Zn at the fcc Rh Σ5 (210)[001] symmetric tilt GB, solute coverage of one atom per 0.81 nm² by DFT-r2SCAN (remark: this method missed its lab check) -> solute segregation energy to the lowest-energy site from a substitutional site in bulk Rh (negative if bound) -0.25 eV